WZrO<sub>5</sub> [I4mm] was studied in MACE-MPA-0 (machine-learned potential), where its volume equals 20 A^3/atom. AuAgTe [Cmcm] was studied in DFT (PBEsol), where its density ρ equals 9.750 g/cc, its mean nearest-neighbour distance equals 2.693 angstrom, its cell length a equals 4.403 angstrom, its lattice parameter b equals 8.592 angstrom, its c equals 7.787 angstrom and its average nearest-neighbor distance at the 4-coordinate Te site equals 2.704 angstrom.